Computed values

Within optB88-vdW, rhombohedral Hg6SeTe6Zn (space group R3m) (ε_[0001] = -1%, uniaxial) is found to have a V/N of 34.6 Å³/atom.

Within SevenNet-0 (machine-learned potential), rhombohedral C2ScTa (space group R-3m) is found to have a V/N of 12.1 Å³/atom.